Calculated properties

Compound & Space group & Case & Theory & Remark & Result \\
\hline
SnRbCl2I & P-1, no. 2 & (110) surface, 4.6 Å film & r²SCAN & - & valence band maximum below the vacuum level 6.33 eV \\
calcium fluoride & Fm-3m, no. 225 & Ca-site Mn (MnCa), 1 in 8 & r²SCAN & - & net magnetic moment of the simulation cell (spin only) 5 μB; maximum site-projected spin moment 4.584 μB \\
V2Ni3 & Cmcm & (001) surface, 8.2 Å film & MACE-MPA-0 (machine-learned potential) & - & surface energy per unit area 2.14 J m-2 \\
Sc5BiSb3Te & Cmcm & - & PET-OMat-S (machine-learned potential) & - & aggregate shear-wave velocity VS 2.297 km s⁻¹; Debye temperature ΘD from the average sound velocity 257.5 K \\
AlAg4Mg3 & R-3m, no. 166 & neutral Mg antisite on the Al site (MgAl), 32-atom cell & optPBE-vdW & - & N(E) within ~0.4 eV of EF 0.274 states/eV per atom \\
Al2InNP2 & Imm2, no. 44 & neutral Al vacancy (VAl), 30-atom cell & r²SCAN & - & maximum change in position of a host atom 0.607 Å \\
SnFe3Ge & R-3m, no. 166 & - & GGA-PBEsol & - & aggregate shear-wave velocity VS 2.950 km s⁻¹; Debye temperature ΘD from the average sound velocity 401.6 K \\
La6CN2O3 & C2/m & neutral La vacancy (next to 2 C, 1 N and 3 O), 36-atom cell, from the pure elements & PET-MAD-S 1.6 (machine-learned potential) & - & ΔEf 3.37 eV \\
Cu2ZnSiSe4 & I-42m & In substituting for Zn, 1 in 4 & r2SCAN+D3(BJ) & doubtful & net magnetic moment of the simulation cell (spin only) 0.173 μB; maximum site-projected spin moment 0.043 μB \\
Mo5Hf5Ge6 & P321, no. 150 & Ge-site Si (SiGe) (next to 2 Ge, 5 Hf and 4 Mo), 1 in 12 & GGA-PBEsol & - & N(E) within ~0.4 eV of EF 0.667 states/eV per atom \\
Bi2Mg6N & Fm-3m, no. 225 & (111) surface, 15.6 Å film & GGA-PBEsol & - & surface energy per unit area 0.58 J m-2 \\
scheelite yttrium niobate & - & (001) surface, 5.4 Å film & GGA-PBEsol & - & conduction band minimum below the vacuum level 3.03 eV \\
Sn3AuBa2 & Fmmm, no. 69 & - & r²SCAN & - & a-axis lattice constant 9.619 Å; unit-cell edge length b 10.17 Å; unit-cell edge length c 16.61 Å \\
Cd3ZnPt4La3 & Cm, no. 8 & - & r²SCAN & - & E_form -0.89 eV per atom \\
HfFe2Al & P4/mmm & - & BEEF-vdW & - & compression modulus 164 GPa \\
InAgAuY & F-43m, no. 216 & (110) surface, 9.7 Å film & TM & doubtful: it includes the strain energy of another functional's geometry & surface energy per unit area 1.33 J m-2 \\
Nb2Ti2C3 & P-1, no. 2 & neutral Ti antisite on the Nb site (TiNb), 28-atom cell & SOGGA11 & - & N(E) within ~0.4 eV of EF 0.407 states/eV per atom \\
Sn3TiS8 & P2/m, no. 10 & 2D sheet, 2 layers & r2SCAN+D3(BJ) & - & cleavage energy 0.32 J m-2 \\
CaGe2O5 & Pbam & Cd substituting for Ca, 1 in 4 & r²SCAN & - & calculated largest spacing between adjacent energy levels near the Fermi level 3.457 eV; calculated HOMO-LUMO energy gap ΔEHL 3.457 eV \\
hexagonal gallium(III) sulfide & - & Ga-site Al (AlGa) (site 2 of 2), 1 in 12 & HSE & - & ΔE_sub -1.01 eV \\
ScSbSeTe2 & C2/m & sheet, 1 layer & MS1 & - & conduction band minimum below the vacuum level 4.13 eV \\
GaZr3O & Cmcm, no. 63 & neutral Ga vacancy (VGa), 30-atom cell, from the pure elements & SevenNet-0 (machine-learned potential) & - & ΔEf 2.41 eV \\
CsF2 & I4/mmm, no. 139 & - & GGA-PBEsol & - & E_form -1.79 eV per atom \\
Sn2Pb8S5Se5 & P-1, no. 2 & neutral S antisite on the Se site (SSe) (site 1 of 3), 40-atom cell, from the pure elements & r²SCAN & - & ΔEf -0.01 eV \\